Calculated properties

NbPd15Zn4 [P4/mmm] by r²SCAN => ωp 3.36 eV, root mean square (RMS) electron velocity on the Fermi surface 2.63 ×10⁵ m/s, electrical resistivity times electron MFP 14.3 ×10⁻¹⁶ Ω m², smallest intraband plasma frequency 1.99 eV, maximum Drude plasma frequency 3.87 eV, ρ0λ along the best axis 11.2 ×10⁻¹⁶ Ω m²
barium zinc silicide (Ba2Zn3Si) [Fmmm, No. 69] by r²SCAN => ωp 2.37 eV, root mean square (RMS) electron velocity on the Fermi surface 3.73 ×10⁵ m/s, electrical resistivity times electron MFP 40.2 ×10⁻¹⁶ Ω m², smallest intraband plasma frequency 1.78 eV, maximum Drude plasma frequency 2.64 eV, ρ0λ along the best axis 34.6 ×10⁻¹⁶ Ω m²
SrNiS2 [P4/nmm] by r²SCAN => ωp 0.86 eV, root mean square (RMS) electron velocity on the Fermi surface 2.84 ×10⁵ m/s, electrical resistivity times electron MFP 201 ×10⁻¹⁶ Ω m², smallest intraband plasma frequency 0.19 eV, maximum Drude plasma frequency 1.05 eV, ρ0λ along the best axis 137 ×10⁻¹⁶ Ω m²
intermetallic Pd2ZnIn [P4/mmm, No. 123] by r²SCAN => ωp 7.00 eV, root mean square (RMS) electron velocity on the Fermi surface 8.83 ×10⁵ m/s, electrical resistivity times electron MFP 9.40 ×10⁻¹⁶ Ω m², smallest intraband plasma frequency 6.69 eV, maximum Drude plasma frequency 7.58 eV, ρ0λ along the best axis 9.30 ×10⁻¹⁶ Ω m²
intermetallic BaPdPtSn2 [I-4m2, No. 119] by r²SCAN => ωp 4.58 eV, root mean square (RMS) electron velocity on the Fermi surface 5.82 ×10⁵ m/s, electrical resistivity times electron MFP 14.6 ×10⁻¹⁶ Ω m², smallest intraband plasma frequency 4.12 eV, maximum Drude plasma frequency 4.80 eV, ρ0λ along the best axis 12.5 ×10⁻¹⁶ Ω m²
intermetallic Ca2Ir3PtGa4 [P-4m2, No. 115] by r²SCAN => ωp 4.18 eV, root mean square (RMS) electron velocity on the Fermi surface 5.94 ×10⁵ m/s, electrical resistivity times electron MFP 17.2 ×10⁻¹⁶ Ω m², smallest intraband plasma frequency 3.27 eV, maximum Drude plasma frequency 4.56 eV, ρ0λ along the best axis 14.4 ×10⁻¹⁶ Ω m²
Hf4Fe3Cu [P4/mmm] by r²SCAN => ωp 3.63 eV, root mean square (RMS) electron velocity on the Fermi surface 3.85 ×10⁵ m/s, electrical resistivity times electron MFP 15.8 ×10⁻¹⁶ Ω m², smallest intraband plasma frequency 2.63 eV, maximum Drude plasma frequency 4.04 eV, ρ0λ along the best axis 12.9 ×10⁻¹⁶ Ω m²
cobalt rhodium arsenide (Co3RhAs4) [Pm, No. 6] by r²SCAN => ωp 3.35 eV, root mean square (RMS) electron velocity on the Fermi surface 4.42 ×10⁵ m/s, electrical resistivity times electron MFP 20.5 ×10⁻¹⁶ Ω m², smallest intraband plasma frequency 2.52 eV, maximum Drude plasma frequency 4.23 eV, ρ0λ along the best axis 12.9 ×10⁻¹⁶ Ω m²
ErNiBC [P4/nmm, No. 129] by r²SCAN => ωp 3.51 eV, root mean square (RMS) electron velocity on the Fermi surface 5.96 ×10⁵ m/s, electrical resistivity times electron MFP 24.8 ×10⁻¹⁶ Ω m², smallest intraband plasma frequency 3.50 eV, maximum Drude plasma frequency 3.53 eV, ρ0λ along the best axis 23.3 ×10⁻¹⁶ Ω m²
protactinium uranium sulfide (PaUS4) [I4_1/amd, No. 141] by r²SCAN => ωp 0.62 eV, root mean square (RMS) electron velocity on the Fermi surface 0.80 ×10⁵ m/s, electrical resistivity times electron MFP 112 ×10⁻¹⁶ Ω m², smallest intraband plasma frequency 0.42 eV, maximum Drude plasma frequency 0.70 eV, ρ0λ along the best axis 89.2 ×10⁻¹⁶ Ω m²
intermetallic Sr2Cu16Zn [R3m, No. 160] by r²SCAN => ωp 4.38 eV, root mean square (RMS) electron velocity on the Fermi surface 5.94 ×10⁵ m/s, electrical resistivity times electron MFP 16.5 ×10⁻¹⁶ Ω m², smallest intraband plasma frequency 4.09 eV, maximum Drude plasma frequency 4.91 eV, ρ0λ along the best axis 14.1 ×10⁻¹⁶ Ω m²
intermetallic RhPdPt2 [P4/mmm, No. 123] by r²SCAN => ωp 6.78 eV, root mean square (RMS) electron velocity on the Fermi surface 4.76 ×10⁵ m/s, electrical resistivity times electron MFP 5.89 ×10⁻¹⁶ Ω m², smallest intraband plasma frequency 6.08 eV, maximum Drude plasma frequency 7.11 eV, ρ0λ along the best axis 5.37 ×10⁻¹⁶ Ω m²
intermetallic Nb5W [Cmmm, No. 65] by r²SCAN => ωp 7.60 eV, root mean square (RMS) electron velocity on the Fermi surface 5.80 ×10⁵ m/s, electrical resistivity times electron MFP 5.33 ×10⁻¹⁶ Ω m², smallest intraband plasma frequency 7.17 eV, maximum Drude plasma frequency 8.31 eV, ρ0λ along the best axis 4.48 ×10⁻¹⁶ Ω m²
LiCuAu2 [P4/mmm] by r²SCAN => ωp 7.48 eV, root mean square (RMS) electron velocity on the Fermi surface 11.2 ×10⁵ m/s, electrical resistivity times electron MFP 10.5 ×10⁻¹⁶ Ω m², smallest intraband plasma frequency 6.38 eV, maximum Drude plasma frequency 7.97 eV, ρ0λ along the best axis 9.29 ×10⁻¹⁶ Ω m²
Ni5PdS8 [F-43m] by r²SCAN => ωp 2.86 eV, root mean square (RMS) electron velocity on the Fermi surface 3.49 ×10⁵ m/s, electrical resistivity times electron MFP 22.9 ×10⁻¹⁶ Ω m², transport spin polarization 57 %
intermetallic TaMo5 [Cmmm, No. 65] by r²SCAN => ωp 7.29 eV, root mean square (RMS) electron velocity on the Fermi surface 8.46 ×10⁵ m/s, electrical resistivity times electron MFP 8.27 ×10⁻¹⁶ Ω m², smallest intraband plasma frequency 7.16 eV, maximum Drude plasma frequency 7.37 eV, ρ0λ along the best axis 7.87 ×10⁻¹⁶ Ω m²
intermetallic Zr3RuCu2 [P4/mmm, No. 123] by r²SCAN => ωp 3.77 eV, root mean square (RMS) electron velocity on the Fermi surface 4.05 ×10⁵ m/s, electrical resistivity times electron MFP 15.1 ×10⁻¹⁶ Ω m², smallest intraband plasma frequency 2.55 eV, maximum Drude plasma frequency 4.24 eV, ρ0λ along the best axis 11.7 ×10⁻¹⁶ Ω m²
La2AlGe [P21/m] by r²SCAN => ωp 2.08 eV, root mean square (RMS) electron velocity on the Fermi surface 3.58 ×10⁵ m/s, electrical resistivity times electron MFP 42.8 ×10⁻¹⁶ Ω m², smallest intraband plasma frequency 0.85 eV, maximum Drude plasma frequency 2.98 eV, ρ0λ along the best axis 22.2 ×10⁻¹⁶ Ω m²
CrNiPt [Imm2] by r²SCAN => ωp 3.67 eV, root mean square (RMS) electron velocity on the Fermi surface 2.70 ×10⁵ m/s, electrical resistivity times electron MFP 11.1 ×10⁻¹⁶ Ω m², smallest intraband plasma frequency 3.25 eV, maximum Drude plasma frequency 4.34 eV, ρ0λ along the best axis 7.77 ×10⁻¹⁶ Ω m²
MgIr2Si [Fm-3m] by r²SCAN => ωp 4.06 eV, root mean square (RMS) electron velocity on the Fermi surface 6.54 ×10⁵ m/s, electrical resistivity times electron MFP 24.7 ×10⁻¹⁶ Ω m²
intermetallic YRhAl4 [Cmcm, No. 63] by r²SCAN => ωp 4.51 eV, root mean square (RMS) electron velocity on the Fermi surface 7.08 ×10⁵ m/s, electrical resistivity times electron MFP 18.0 ×10⁻¹⁶ Ω m², smallest intraband plasma frequency 2.66 eV, maximum Drude plasma frequency 5.66 eV, ρ0λ along the best axis 11.3 ×10⁻¹⁶ Ω m²
intermetallic Th2OsInPb [P2_1/m, No. 11] by r²SCAN => ωp 3.59 eV, root mean square (RMS) electron velocity on the Fermi surface 4.71 ×10⁵ m/s, electrical resistivity times electron MFP 19.5 ×10⁻¹⁶ Ω m², smallest intraband plasma frequency 2.52 eV, maximum Drude plasma frequency 4.37 eV, ρ0λ along the best axis 14.3 ×10⁻¹⁶ Ω m²
scandium manganese arsenide (ScMn4As2) [P4_2/mnm, No. 136] by r²SCAN => ωp 1.72 eV, root mean square (RMS) electron velocity on the Fermi surface 2.02 ×10⁵ m/s, electrical resistivity times electron MFP 36.5 ×10⁻¹⁶ Ω m², smallest intraband plasma frequency 1.35 eV, maximum Drude plasma frequency 1.87 eV, ρ0λ along the best axis 30.9 ×10⁻¹⁶ Ω m²
intermetallic Ti2TaFe3 [P4/mmm, No. 123] by r²SCAN => ωp 3.55 eV, root mean square (RMS) electron velocity on the Fermi surface 3.72 ×10⁵ m/s, electrical resistivity times electron MFP 15.7 ×10⁻¹⁶ Ω m², smallest intraband plasma frequency 1.88 eV, maximum Drude plasma frequency 4.13 eV, ρ0λ along the best axis 11.6 ×10⁻¹⁶ Ω m²